Computed values

With rev-vdW-DF2, we obtain for As in R-3m a density of states within about 0.2 eV of the Fermi level of 0.150 states/eV per atom and a mean Fermi velocity of 6.812 10⁵ m/s.

With r2SCAN meta-GGA, we obtain for a two-dimensional (2D) nanosheet of Sb4S3Se3 (both in-plane lattice constants changed by +1%) an electron effective mass of 0.22 m_e.

Calculations on Sr2PtAuAl12 in I4/mmm with AM05 yield a density of states within about 0.4 eV of the Fermi level of 0.248 states/eV per atom.

Calculations on SnBr2I2 in C2/c (pressurized to 0.5 GPa) with HSE06+D3(BJ) yield a theoretical band gap of 3.00 eV.

Calculations on PdCu2Al3 in P4/mmm with r2SCAN meta-GGA yield a density of states within about 0.2 eV of the Fermi level of 0.219 states/eV per atom.

Calculations on Au2CuGa in P4/mmm with PET-OMat-S (machine-learned potential) yield a formation energy of -0.11 eV/atom.

Calculations on C2H6O2 in P212121 with rVV10 yield a theoretical smallest direct gap of 5.461 eV.

With MACE-MPA-0 (machine-learned potential), we obtain for TaNi6Sb in P4/mmm a shear modulus (Hill average) of 80.48 GPa, a Young's modulus (Hill average) of 210.0 GPa, an elastic constant C11 of 295.7 GPa, an elastic constant C12 of 136.7 GPa, an elastic constant C13 of 130.2 GPa and an elastic constant C33 of 236.5 GPa.

With r2SCAN meta-GGA, we obtain for NbSe in P4/nmm a formation energy of -0.65 eV/atom.

With PBEsol+SOC, we obtain for PtNi2 in P-3m1 a magnetic moment of 0.51 μB/atom.

With GGA-PBEsol, we obtain for alpha′-Ag3In ([111] axis strained uniaxially by +2.4%) a density of states within about 0.2 eV of the Fermi level of 0.292 states/eV per atom, a mean Fermi velocity of 12.43 10⁵ m/s, an energy relative to the unstrained cell of 4.027 meV/atom and a uniaxial stress, positive in tension of 2.814 GPa.

With M06-HF, we obtain for In5GaP4Sb2 in Pmm2 (under biaxial strain of -1.6% in the (010) plane) a theoretical band gap of 5.06 eV.